Computed values

formula; symmetry; system; functional; remark; surface energy per unit area [J m-2]; experiment
fcc silver(111) surface; -; d_slab = 12.0 Å; PET-OMAD-S (machine-learned potential); -; 0.99; Ag (Fm-3m): mean surface energy = 1.14 J/m²
SnPbSeTe(11-20) surface; R3m, rhombohedral; d_slab = 6.7 Å; PBE; -; 0.34; -
moganite (SiO2); C2/c; (001) surface, 3.4 Å film; LDA; -; 0.98; SiO2 (amorphous): mean surface energy = 0.26 J/m² (296 K, total surface energy (enthalpy), heat of solution)
FePt2Ni intermetallic; P4/mmm, tetragonal; (110) face, d_slab = 5.8 Å; PET-OMat-S (machine-learned potential); -; 2.14; -
magnesium zinc oxide (Mg5ZnO6); Cmmm, orthorhombic; (010) face, d_slab = 19.0 Å; rigid-ion Morse (force field); -; 1.10; -
potassium palladium carbide (K2PdC2); P-3m1, trigonal; (11-20) face, d_slab = 10.4 Å; PET-OMat-S (machine-learned potential); -; 0.29; -
chromium zinc telluride (CrZn2Te3); Imm2, orthorhombic; (010) face, d_slab = 6.6 Å; SevenNet-0 (machine-learned potential); -; 0.15; -
beta-beryllium oxide(001) surface; -; d_slab = 12.1 Å; SevenNet-l3i5+D3(BJ) (machine-learned potential); -; 2.11; -
tantalum vanadium oxide (TaVO5); P21/m, monoclinic; (010) face, d_slab = 3.7 Å; CHGNet 0.3.0 (machine-learned potential); -; 0.36; -
geikielite (magnesium titanate); -; (0001) face, d_slab = 9.2 Å; PBE; doubtful: it includes the strain energy of another functional's geometry; 1.06; -
K2MoCl6; Fm-3m; (111) surface, 11.2 Å film; revPBE; doubtful: it includes the strain energy of another functional's geometry; 0.02; -
MgZnO2; Cm; (010) surface, 8.2 Å film; LDA; doubtful: it includes the strain energy of another functional's geometry; 1.45; -
ordered Cd0.5Hg0.5Se(11-20) surface; P3m1, trigonal; d_slab = 8.7 Å; PET-OMat-S (machine-learned potential); -; 0.16; -
SrCu2Ga; R-3m; (11-20) surface, 4.2 Å film; PBE+D3(BJ); doubtful: it includes the strain energy of another functional's geometry; 1.15; -
epsilon-FeSi; P213; (001) surface, 8.8 Å film; LAK; doubtful: it includes the strain energy of another functional's geometry; 2.64; -
NiZnAl4 intermetallic; I422, tetragonal; (100) face, d_slab = 6.0 Å; r2SCAN; doubtful: it includes the strain energy of another functional's geometry; 1.14; -